Simulation summary

Si3CGe2 (P3m1), neutral Ge vacancy (site 1 of 2), 24-atom cell, from the pure elements | PBE (remark: doubtful: it includes the strain energy of another functional's geometry) | E_form: 0.63 eV